DFT results

Compound, Case, Method, Remark, Result
low-density non-crystalline InGaZnO₄ (mass density 5.24 g/cm³), "Zn atom (bonded to 4 O; 2.43 Å from the defect) at interstitial H (charge +1; as a hydroxyl; nearest metals Zn at 2.4 Å, In at 2.6 Å, In at 2.9 Å, In at 3.1 Å and Ga at 3.2 Å)", r2SCAN meta-GGA, "not checked against measurements; a learned potential made the glass; without the cell's charged background, about 0.2 eV higher per unit of positive charge; with the core hole its sign may differ", "Zn 1s BE shift (initial state only) vs. mean Zn BE of the defect-free film 0.55 eV; ΔEB(Zn 1s, initial state) with respect to the same site in the defect-free cell 0.44 eV"
amorphous SiO₂ with 4.1 OH/nm², "reaction O-[C3H9Si]* + ZnEt2 → O-ZnEt* + [C3H9Si]Et (ZnEt2 = diethylzinc) at a full inhibitor layer of (dimethylamino)trimethylsilane (bound by SiMe3(NMe2) + H* → SiC3H9* + C2H7N; 2.8 per nm²), less one molecule per cell,, 1.45 nm² supercell, gas pressure 10 Pa", transition-state theory on optB88-vdW//r²SCAN+rVV10, not checked against measurements; one patch of a glass that a learned potential made; the slab has a lower form; with estimated vibrations, "lg(r_net / s⁻¹) per site, competing pathways excluded, T = 150 °C -19.4; lg(r_net / s⁻¹) per site, competing pathways excluded, T = 250 °C -15.8; lg(r_net / s⁻¹) per site, competing pathways excluded, T = 350 °C -13.4"